{"compound": "HfZrAg₂Cu₂Al₂", "space_group": "P4̄m2, #115", "system": "cell parameters taken from HfZrPd₂Cu₂Al₂", "method": "r²SCAN", "density of states within about 0.2 eV of the Fermi level [states/eV per atom]": 0.313}
{"compound": "TbRu₂B₂", "space_group": "I4/mmm, #139", "system": "-1.5% [110] uniaxial strain", "method": "r²SCAN", "remark": "without LO-TO splitting", "highest zone-center phonon frequency [cm⁻¹]": 581}
{"compound": "LaScO₃ (lanthanum scandate)", "space_group": "P2₁/m, #11", "method": "r²SCAN", "bulk modulus [GPa]": 101}
{"compound": "NaLuAs₂O₇", "space_group": "C2, #5", "system": "cell parameters taken from NaScAs₂O₇", "method": "GGA-PBEsol", "lowest optical phonon at the zone centre (negative if imaginary) [cm⁻¹]": 56.98, "mean electronic relative permittivity": 3.274, "long-wavelength refractive index (mean over directions)": 1.809}
{"compound": "TaMoIr₁₀", "space_group": "C2/m, #12", "method": "r²SCAN", "volume [Å³ per atom]": 14.5}
{"compound": "Zn₃PBrI₂", "space_group": "Pm, #6", "method": "r2SCAN+SOC", "hole mass (harmonic mean over directions) [m_e]": 0.431}
{"compound": "HfSnS₂Se₂", "space_group": "P3̄m1, #164", "method": "rev-vdW-DF2", "lowest optical phonon at the zone centre (negative if imaginary) [cm⁻¹]": 25.72, "mean lattice thermal conductivity at 300 K [W/(m K)]": 6.303, "lattice thermal conductivity across the c axis at 300 K [W/(m K)]": 9.011, "lattice thermal conductivity along the c axis at 300 K [W/(m K)]": 0.885, "mean lattice thermal conductivity at 300 K with a single isotope of each element [W/(m K)]": 6.392}
{"compound": "K₂GaF₅", "space_group": "P4/mmm, #123", "method": "PET-MAD-S 1.6 (machine-learned potential)", "volume [Å³ per atom]": 16.8}
{"compound": "Hf₂ZrCu", "space_group": "P4/mmm, #123", "method": "SevenNet-0 (machine-learned potential)", "lowest optical phonon at the zone centre (negative if imaginary) [cm⁻¹]": 71.92}
{"compound": "CoAgTe₄", "space_group": "P2/m, #10", "system": "external pressure of 1.5 GPa", "method": "SevenNet-l3i5 (machine-learned potential)", "volume [Å³ per atom]": 24.7}
{"compound": "Ni₂AuIn", "space_group": "P4/mmm, #123", "method": "HSE", "elastic constant C44 [GPa]": 94.14, "Poisson's ratio (Hill average)": 0.320, "longitudinal speed of sound in a polycrystal [km/s]": 4.425, "transverse speed of sound in a polycrystal [km/s]": 2.278, "elastic Debye temperature [K]": 312.3}
{"compound": "Sc2RuPt", "space_group": "P4/mmm", "method": "GGA-PBEsol", "remark": "without LO-TO splitting", "highest zone-center phonon frequency [cm⁻¹]": 335}
{"compound": "In₃PAsSb", "space_group": "Cm, #8", "method": "r²SCAN", "lattice constant a [Å]": 14.51, "lattice constant b [Å]": 4.376, "lattice constant c [Å]": 6.179, "density [g/cm³]": 5.353, "mean distance to the nearest neighbour [Å]": 2.622, "β of the conventional cell [°]": 115.2}
{"compound": "Ba₂NiCu", "space_group": "R3m, #160", "system": "cell parameters taken from Ba₂PtCu", "method": "HSE", "density of states within about 0.2 eV of the Fermi level [states/eV per atom]": 0.734, "mean Fermi velocity [10⁵ m/s]": 4.075}
{"compound": "Ge₄MgSSe₄", "space_group": "R3m, #160", "method": "HSE", "mean electron effective mass [electron masses]": 0.28}
{"compound": "BaSrHf3O8", "space_group": "Cm", "method": "HLE17", "remark": "doubtful", "hole mass (harmonic mean over directions) [m_e]": 4.333}
{"compound": "CdMg₃O₄", "space_group": "P4̄m2, #115", "method": "GGA-PBEsol", "mean electron effective mass [electron masses]": 0.30}
{"compound": "RbZn2AlS4", "space_group": "I-42m", "method": "r²SCAN", "mean electron effective mass [electron masses]": 0.22}
{"compound": "VSnPtSe₆", "space_group": "Cm, #8", "method": "rVV10", "density of states within about 0.2 eV of the Fermi level [states/eV per atom]": 0.486, "spin polarisation near the Fermi level [%]": 65.60, "shear modulus (Hill average) [GPa]": 19.28, "Young's modulus (Hill average) [GPa]": 50.39, "largest spin moment on one atom [μB]": 1.346, "Poisson's ratio (Hill average)": 0.307}
{"compound": "FeGaSn", "space_group": "F4̄3m, #216", "method": "PET-OMat-S (machine-learned potential)", "remark": "not the ground state", "shear modulus (Hill average) [GPa]": 25.82, "Young's modulus (Hill average) [GPa]": 65.84, "elastic constant C11 [GPa]": 75.11, "elastic constant C12 [GPa]": 35.62, "elastic constant C44 [GPa]": 30.90, "Poisson's ratio (Hill average)": 0.275}
{"compound": "chalcopyrite magnesium silicon arsenide", "system": "external pressure of 1 GPa", "method": "r²SCAN", "change in volume [%]": -1.481}
{"compound": "HfTiZnGa", "space_group": "I4̄m2, #119", "method": "r²SCAN", "density of states within about 0.2 eV of the Fermi level [states/eV per atom]": 0.734, "mean Fermi velocity [10⁵ m/s]": 3.486, "Drude plasma energy (mean over directions) [eV]": 3.771, "Drude plasma energy (in the basal plane) [eV]": 4.211, "Drude plasma energy (along c) [eV]": 2.685, "resistivity times mean free path, ρλ (mean over directions) [10⁻¹⁶ Ω m²]": 13.13}
{"compound": "Ca₂SeTe", "space_group": "P4/mmm, #123", "method": "HSE", "theoretical smallest direct gap [eV]": 2.575}
{"compound": "scheelite-type CaMoO4", "space_group": "I41/a", "system": "+1.5% uniaxial strain along [110]", "method": "GGA-PBEsol", "lowest optical phonon at the zone centre (negative if imaginary) [cm⁻¹]": 106.6}